Computed values

We ran DFT-r2SCAN on Ca2SF2 (P-3m1) and found that its bulk modulus is 73 GPa.

When TaCuAl (Imma) is calculated with MACE-MPA-0 (machine-learned potential), the bulk modulus is 190 GPa.

When CdHgZn2Te4 (Pm) is calculated with PET-OMat-S (machine-learned potential), the bulk modulus is 37 GPa.

We ran DFT (LDA) on AgCdSbS4 (I-4) (remark: doubtful: it relaxed to a cell whose proportions differ from the given one's by over 8%) and found that its bulk modulus is 32 GPa.

When RhIr2Cr (P4/mmm) is calculated with PET-OMat-S (machine-learned potential), the bulk modulus is 279 GPa.

When ScSeTe (P-1) is calculated with SevenNet-l3i5 (machine-learned potential), the bulk modulus is 34 GPa.

When RuS2 (P63/mmc) is calculated with r2SCAN+D3(BJ), the bulk modulus is 59 GPa.

We ran MACE-MPA-0 (machine-learned potential) on Sc2Mg3O6 (R3m) and found that its bulk modulus is 123 GPa.

We ran DFT-PBEsol on Co2AlGe (Fm-3m) and found that its bulk modulus is 199 GPa.

When Pd3Co (Cmmm) is calculated with PET-OMat-S (machine-learned potential), the bulk modulus is 148 GPa.

We ran rev-vdW-DF2 on 2H-MoSSe (P63mc) and found that its bulk modulus is 52 GPa.

When PbBaBr (R-3m) is calculated with r2SCAN+D3(BJ), the bulk modulus is 30 GPa.

We ran PET-OMat-S (machine-learned potential) on Cu6YLaCa (P6/mmm) and found that its bulk modulus is 64 GPa.

When In2Cu3 (Cmce) is calculated with PET-OMAD-S (machine-learned potential), the bulk modulus is 92 GPa.

We ran PET-OMat-S (machine-learned potential) on TiOsFeAl (F-43m) and found that its bulk modulus is 201 GPa.

We ran DFT-PBEsol on Lu6CN2 (C2/m) and found that its bulk modulus is 92 GPa.

When FeAu9Cu2 (P4/mmm) is calculated with PET-OMat-S (machine-learned potential), the bulk modulus is 137 GPa.

When VWFe4 (F-43m) is calculated with DFT-r2SCAN, the bulk modulus is 195 GPa.

We ran DFT-HSE06 on BaB6 (Pm-3m) and found that its bulk modulus is 152 GPa.

When BI3 (P63/m) (at 8 GPa) is calculated with HSE06+D3, the bulk modulus is 43 GPa.

We ran r2SCAN+D3(BJ) on Zr2I5F (Amm2) and found that its bulk modulus is 11 GPa.

When Pt5PdFe3Mn (Pmm2) is calculated with MACE-MPA-0 (machine-learned potential) (remark: not the ground state), the bulk modulus is 197 GPa.

We ran MACE-MPA-0 (machine-learned potential) on Ga2Pd2U (I4/mmm) and found that its bulk modulus is 98 GPa.

We ran MACE-MPA-0 (machine-learned potential) on CuPt4Ti (F-43m) and found that its bulk modulus is 204 GPa.